Simulation summary

[VASP (PBEsol with hybrid band edges)] crystal of GaP with zinc doping of 10^18.3 per cm³, thermally annealed at 475 °C following 475 °C growth at anion share 0.33 under hydrogen at 10^−1 bar: decimal logarithm of the hole number density per cubic centimetre = 17.60, log₁₀ solid solubility (cm⁻³) = 17.61, supersaturation Δμ = 0.0926 eV
[our DFT code (r2SCAN)] BAs, doped with 10^19.75 cm⁻³ Be, grown at 900 °C with anion share 1 and 10^0 bar of hydrogen: decimal logarithm of the hole number density per cubic centimetre = 19.75, supersaturation Δμ = 0.111 eV
[our DFT code (r2SCAN)] solid solution of 47 mol% AlAs in GaAs, Be-doped at a level of 10^18.4 cm⁻³, after growth at 750 °C with anion share 0.55: decimal logarithm of the hole number density per cubic centimetre = 18.26, thermal ionisation energy of the acceptor = 0.0379 eV, supersaturation Δμ = -0.732 eV
[VASP (PBEsol with hybrid band edges)] ZnTe with P impurities at 10^19.8 cm⁻³, grown at 1000 °C under conditions corresponding to 0.6 on a scale from anion-poor (0) to anion-rich (1): decimal logarithm of the hole number density per cubic centimetre = 19.79, thermal ionisation energy of the acceptor = 0.0447 eV, decimal logarithm of the compensation charge density in cm⁻³ = 18, supersaturation Δμ = 0.378 eV
[HSE06 defect energies in mass action] 4H polytype of SiC containing 10^18 Al dopant atoms/cm³ after growth at 1400 °C with anion share 1: decimal logarithm of the hole number density per cubic centimetre = 17.05, supersaturation Δμ = -0.680 eV
[HSE06 defect energies in mass-action equilibrium] CuScO₂ doped to 10^18 cm⁻³ with magnesium, grown at 510 °C in 10^−1.5 bar of hydrogen with anion and copper shares of 0.53 and 1 respectively, and subsequently annealed at 510 °C (remark: hydrogen from H2 or its compound with the anion, whichever gives it the lower chemical potential): decimal logarithm of the hole number density per cubic centimetre = 17.32, decimal logarithm of the compensation charge density in cm⁻³ = 13.21, supersaturation Δμ = -0.0904 eV
[VASP (PBEsol)] GaAs with Be impurities at 10^20.46 cm⁻³, grown at 900 °C under conditions corresponding to 0.72 on a scale from anion-poor (0) to anion-rich (1): decimal logarithm of the hole number density per cubic centimetre = 20.46, log₁₀ solid solubility (cm⁻³) = 20.89, supersaturation Δμ = -0.302 eV
[our DFT code (r2SCAN)] GaSb with Zn impurities at 10^19 cm⁻³, grown at 700 °C under conditions corresponding to 1 on a scale from anion-poor (0) to anion-rich (1): decimal logarithm of the hole number density per cubic centimetre = 19.00, thermal ionisation energy of the acceptor = 0.0106 eV, supersaturation Δμ = -0.947 eV
[VASP (PBEsol with hybrid band edges)] InP with Mg impurities at 10^19.6 cm⁻³, grown at 1000 °C under conditions corresponding to 0.7 on a scale from anion-poor (0) to anion-rich (1): decimal logarithm of the hole number density per cubic centimetre = 18.36, log₁₀ solid solubility (cm⁻³) = 19.05, supersaturation Δμ = 0.109 eV
[our DFT code (r2SCAN)] gallium-doped germanium grown at 850 °C with a dopant concentration of 10^20.48 cm⁻³: decimal logarithm of the hole number density per cubic centimetre = 20.48, thermal ionisation energy of the acceptor = 0.00847 eV
[VASP (PBEsol)] boron-doped silicon grown at 900 °C with a dopant concentration of 10^20.25 cm⁻³: decimal logarithm of the hole number density per cubic centimetre = 20.25, supersaturation Δμ = 0.189 eV
[VASP (PBEsol with hybrid band edges)] crystal of GaSe with beryllium doping of 10^18.6 per cm³, thermally annealed at 575 °C following 900 °C growth at anion share 1 under hydrogen at 10^−2 bar: decimal logarithm of the hole number density per cubic centimetre = 13.64, thermal ionisation energy of the acceptor = 0.297 eV, log₁₀ solid solubility (cm⁻³) = 17.92, supersaturation Δμ = 0.249 eV